* tetragonal MgZnGe (P4/nmm): r2SCAN cell volume per atom 17.9 Å^3/atom